rhombohedral AlLaO3, -1.5% biaxial strain in the (0001) plane
functional: HSE06+BSE
n_BSE(589 nm): 2.158
measured: unstrained AlLaO3 (R-3c): refractive index 2 (single crystal, at 611 nm)

SnPb in R-3m, -3% uniaxial strain along [1-100]
functional: DFT (PBEsol)
electronic density of states near the Fermi level (within about 0.2 eV): 0.188 states/eV per atom
E_strained − E_unstrained: 4.001 meV per atom
stress along the uniaxial loading direction (positive for tension): -1.130 GPa